{"compound": "MgLa2CoC", "space_group": "P4/mmm", "system": "Fe_Co, 1 of 6 replaced", "method": "MACE-MPA-0 (machine-learned potential)", "substitution energy [eV]": 0.07}
{"compound": "Cs2InF5", "space_group": "P4/mmm", "system": "Sr_Cs, 1 of 8 replaced", "method": "PET-MAD-S 1.6 (machine-learned potential)", "substitution energy [eV]": -1.71}
{"compound": "Zr2Ru12Si7", "space_group": "P-6", "system": "Na_Zr (18-fold site), 1 of 4 replaced", "method": "SevenNet-l3i5 (machine-learned potential)", "substitution energy [eV]": 2.39}
{"compound": "stibnite (Sb2S3)", "system": "Zr_Sb (3-fold site), 1 of 16 replaced", "method": "HSE06+D3(BJ)", "remark": "doubtful: it includes the strain energy of another functional's geometry", "substitution energy [eV]": -3.05}
{"compound": "SrPtGa", "space_group": "P63/mmc", "system": "Hg_Ga, 1 of 8 replaced", "method": "DFT (LDA)", "remark": "doubtful: it includes the strain energy of another functional's geometry", "substitution energy [eV]": 0.34}
{"compound": "Sc4Al3N7", "space_group": "Cm", "system": "O_N (site 4 of 7), 1 of 21 replaced", "method": "DFT (r2SCAN)", "remark": "doubtful", "substitution energy [eV]": -2.70}
{"compound": "La2Au4AgGa3", "space_group": "C222", "system": "Li_Au (site 2 of 3), 1 of 12 replaced", "method": "hybrid DFT (HSE06)", "substitution energy [eV]": 0.37}
{"compound": "Mg2TaN3", "space_group": "C2/m", "system": "Zr substituting for Ta, 1 in 6", "method": "optB86b-vdW", "remark": "doubtful: it includes the strain energy of another functional's geometry", "substitution energy [eV]": 0.55}
{"compound": "Sc2Pd5Al", "space_group": "Pbam", "system": "Pt_Pd (next to 2 Al, 7 Pd and 4 Sc), 1 of 20 replaced", "method": "hybrid DFT (HSE06)", "remark": "doubtful: it includes the strain energy of another functional's geometry", "substitution energy [eV]": -0.51}
{"compound": "TiSnTe4", "space_group": "I-4", "system": "Se_Te, 1 of 32 replaced", "method": "DFT (LDA)", "remark": "doubtful: it includes the strain energy of another functional's geometry", "substitution energy [eV]": -0.46}
{"compound": "ordered Mg0.25Cd0.75Te", "space_group": "Amm2", "system": "Zn_Cd (site 1 of 2), 1 of 12 replaced", "method": "WC", "substitution energy [eV]": 0.09}
{"compound": "TiS3", "space_group": "P21/m", "system": "Te substituting for S (site 2 of 3), 1 in 24", "method": "vdW-DF-cx", "remark": "doubtful: it includes the strain energy of another functional's geometry", "substitution energy [eV]": 1.15}
{"compound": "HfSiC2", "space_group": "P-4m2", "system": "P_Si, 1 of 8 replaced", "method": "r2SCAN+SOC", "remark": "doubtful: it includes the strain energy of another functional's geometry", "substitution energy [eV]": 1.25}
{"compound": "hcp Al", "space_group": "P63/mmc", "system": "Zn_Al, 1 of 48 replaced", "method": "DFT (r2SCAN)", "remark": "doubtful", "substitution energy [eV]": 0.13}
{"compound": "Ta4Nb2C3", "space_group": "P3m1", "system": "P_C (site 1 of 3), 1 of 12 replaced", "method": "optB86b-vdW", "remark": "doubtful: it includes the strain energy of another functional's geometry", "substitution energy [eV]": 2.09}
{"compound": "Zn2SiO4-II", "system": "As_Si, 1 of 6 replaced", "method": "mBEEF", "remark": "doubtful: it includes the strain energy of another functional's geometry", "substitution energy [eV]": 6.49}
{"compound": "Ga3AlP3As", "space_group": "Pmm2", "system": "Zn substituting for Al, 1 in 4", "method": "revTPSS", "remark": "doubtful: it includes the strain energy of another functional's geometry", "substitution energy [eV]": 1.41}
{"compound": "ordered CuGa0.5Al0.5O2", "space_group": "Imm2", "system": "Hg_Cu (site 2 of 3), 1 of 8 replaced", "method": "MACE-MPA-0 (machine-learned potential)", "substitution energy [eV]": 1.33}
{"compound": "RbAcIn2Br6", "space_group": "R3", "system": "Tl substituting for In (site 1 of 2), 1 in 6", "method": "DFT-PBEsol", "substitution energy [eV]": -0.42}
{"compound": "Co2Al5", "space_group": "P63/mmc", "system": "Ga_Al (next to 10 Al and 3 Co), 1 of 20 replaced", "method": "PET-OMat-S (machine-learned potential)", "substitution energy [eV]": 0.30}
{"compound": "Sr4RuMnO8", "space_group": "Cmmm", "system": "S_O (next to 1 Mn), 1 of 16 replaced", "method": "DFT-PBEsol", "remark": "not the ground state", "substitution energy [eV]": 2.42}
{"compound": "scheelite-type BaMoO4", "system": "Pd_Mo, 1 of 4 replaced", "method": "DFT (r2SCAN)", "substitution energy [eV]": 11.48}
{"compound": "B2 NiAl", "system": "Si_Ni, 1 of 16 replaced", "method": "OFR2", "remark": "doubtful: it includes the strain energy of another functional's geometry", "substitution energy [eV]": 2.23}
{"compound": "PtSSe", "system": "P_Se (site 3 of 4) in a sheet, 1 of 12 replaced", "method": "DFT (r2SCAN)", "substitution energy [eV]": 1.10}